Computed values

Calculations on Cl diffusion along the Σ11 symmetric tilt grain boundary of fcc Ag with boundary plane (113) and tilt axis [11̄0] with DFT (r2SCAN) (remark: this method missed its lab check) yield a migration barrier of the pair of substitutional Cl and a vacancy on Ag sites (along [1-10]) of 0.62 eV, a migration barrier of the pair of substitutional Cl and a vacancy on Ag sites (along [33-2]) of 0.90 eV, a migration barrier of the Cl interstitial or interstitialcy (along [1-10]) of 0.35 eV and a migration barrier of the Cl interstitial or interstitialcy (along [33-2]) of 0.54 eV.